Computed values

Crystal, Case, Theory, Remark, Lattice thermal conductivity (LTC) with 1 × 10^17 defects/cm^3 at T = 300 K [W/m-K], "κ_ph (T = 300 K, n_def = 1 × 10¹⁸ cm⁻³) [W/m-K]", Lattice thermal conductivity at 300 K for a defect concentration of 1 × 10¹⁹ cm⁻³ [W/m-K], 300 K lattice thermal conductivity at a defect density of 1E20 cm-3 [W/m-K], Lattice part of the thermal conductivity at 300 K with 1 × 10²¹ defects per cm³ [W/m-K]
3C-SiC, "interstitial cobalt atom, q = -1, without phonon-carrier scattering", r2SCAN + T-matrix and Boltzmann transport, this method missed its lab check on dopants that give free carriers; the defect's scattering is probably a little low; may not be converged in the phonon mesh, 503, 485, 400, 232, 92.6